At the r²SCAN level, Ca3Ag6Sn5 (Immm) shows a ΔE_f of -0.35 eV per atom.

At the r²SCAN+rVV10 level, GaGeKS₄ (P2₁) shows a ΔE_f of -0.91 eV per atom.

At the r²SCAN level, CuIrNi₂Sc₄ (R-3m) shows a ΔE_f of -0.60 eV per atom.

At the r²SCAN level, Sc6AsP2Se3 (C2/m) shows a ΔE_f of -1.82 eV per atom.